crystal	system	theory	remark	isotropic ¹¹⁵In hyperfine coupling a [MHz]	axial ¹¹⁵In hyperfine coupling b (A∥ = a + 2b) [MHz]
bixbyite diindium trioxide	nearest-neighbor Ga_In–Mo_In pair, charge +1, spin 1, on the In site with 6 O at a mean 2.18 Å and the In site with 6 O at a mean 2.19 Å, about C1 symmetry, nucleus: In with 6 O at 2.13 to 2.26 Å, 3.38 Å from the atom with the most spin	HSE06 hybrid DFT	the isotropic part lacks core polarization	109	2.19